Calculated properties

F$_6$K$_2$NaZn (No. 87); PET-MAD-S 1.6 (machine-learned potential) (remark: doubtful; without LO-TO splitting); highest zone-center phonon frequency: 503 cm-1
ordered VTa$_{0.5}$Nb$_{0.5}$C$_2$ (No. 25); PBEsol; density: 8.850 g/cm³; mean distance to the nearest neighbour: 2.107 Å; lattice constant a: 3.042 Å; lattice constant b: 4.313 Å; lattice constant c: 6.061 Å; mean distance from the V site to its 6 nearest neighbours: 2.120 Å
CaSeO4 (I41/amd); r2SCAN (remark: without LO-TO splitting); highest zone-center phonon frequency: 895 cm-1
BaGaKO$_3$ (No. 12); DD-RSH-CAM; calculated band gap: 5.7 eV
moganite (O$_2$Si), biaxially strained by +1.5% in the (100) plane; PBEsol; energy relative to the unstrained cell: 0.801 meV/atom; mean in-plane stress, positive in tension: 0.644 GPa
ordered Cs$_{0.5}$Rb$_{1.5}$Te (No. 115); PBEsol; hole mass (harmonic mean over directions): 1.899 m_e; shear modulus (Hill average): 5.15 GPa; Young's modulus (Hill average): 13.56 GPa; elastic constant C11: 19.10 GPa; elastic constant C12: 9.51 GPa
ordered Ta$_{0.75}$Nb$_{0.25}$Pt (No. 42); LDA; density of states within about 0.4 eV of the Fermi level: 0.777 states/eV per atom
AgCa$_2$Rh$_2$ (No. 71); PBEsol; elastic Debye temperature: 265.5 K
ScPtP (F-43m); HSE06; calculated smallest direct gap: 0.697 eV; hole mass (harmonic mean over directions): 0.150 m_e
WTlOI4 (C2/m); HSE06; calculated band gap: 0.0 eV
Bi$_2$CoO$_6$ (No. 162); r2SCAN (remark: doubtful: two programs disagree under PBEsol); density of states within about 0.2 eV of the Fermi level: 0.278 states/eV per atom; largest spin moment on one atom: 2.707 μB
GeMn$_4$Pd$_4$ (No. 139); PBEsol (remark: not the ground state); elastic constant C13: 129.1 GPa; elastic constant C33: 189.3 GPa; elastic constant C44: 74.34 GPa; largest spin moment on one atom: 3.616 μB; Poisson's ratio (Hill average): 0.349; longitudinal speed of sound in a polycrystal: 4.711 km/s
Sn2Pb2SeTe3 (R3m); HSE06 (remark: doubtful); hole mass (harmonic mean over directions): 0.080 m_e
HgIn$_4$Sb$_4$Se (No. 160); GAM; volume: 38 Å³/atom
AlCoIrZr (No. 216), +2.4% (001) biaxial strain, out-of-plane dimension fixed; r2SCAN; lowest optical phonon at the zone centre (negative if imaginary): 147.2 cm⁻¹
Cr$_2$O$_7$P$_2$ (No. 12); r2SCAN (remark: not the ground state); net magnetic moment: 0.7 μB/atom
Co$_4$HfNbSi$_4$ (No. 65), +2.4% strain along [100], no Poisson relaxation; MACE-MPA-0 (machine-learned potential); lowest optical phonon at the zone centre (negative if imaginary): 61.23 cm⁻¹
In5Sb3Te3 (Pmm2); LAK; calculated band gap: 0.5 eV
ordered Cd$_{0.5}$Mg$_{0.5}$Se$_{0.25}$Te$_{0.75}$ (No. 156), sheared by +4.5% between the [1-100] and [11-20] axes; PET-OMAD-S (machine-learned potential); energy relative to the unstrained cell: 2.296 meV/atom; shear stress: 0.535 GPa
MgTi2O4 (Fd-3m); HSEsol; volume: 11 Å³/atom
Au$_2$CuSn (No. 160); PBEsol; formation energy: 0.0 eV/atom
NbRuAs (F-43m); r2SCAN; density: 8.532 g/cm³; mean distance to the nearest neighbour: 2.571 Å; lattice constant a: 5.938 Å; mean distance from the Nb site to its 4 nearest neighbours: 2.571 Å
BrHIY (No. 186), +2% strain along [0001], no Poisson relaxation; HSE06+D3 (remark: without LO-TO splitting); highest zone-center phonon frequency: 1021 cm-1
N$_4$ZnZr$_3$ (No. 139); PBEsol (remark: without LO-TO splitting); highest zone-center phonon frequency: 542 cm-1